Calculated properties

r2SCAN predicts that the (331) surface of TaW3 (space group Fm-3m) has a work function of 4.41 eV.

r2SCAN predicts that the SrMo4O8(02-1) surface (space group P-1) has a work function of 3.51 eV.

r2SCAN gives the (110) surface of Ta3Os (space group Pm-3n) a work function of 4.12 eV.

r2SCAN predicts that the Ti2MoCu(103) surface (space group P4/mmm) has a work function of 4.10 eV.

r2SCAN gives the NbTcB3(111) surface (space group Cmcm) a work function of 4.53 eV.

r2SCAN predicts that the TbFe6Ge4(0001) surface (space group R-3m) has a work function of 3.68 eV.

r2SCAN gives the CsAlSn4Ge(112) surface (space group I-4m2) a work function of 3.89 eV.

r²SCAN+rVV10 gives the Pd2Hg(10-10) surface (space group P-3m1) a work function of 4.70 eV.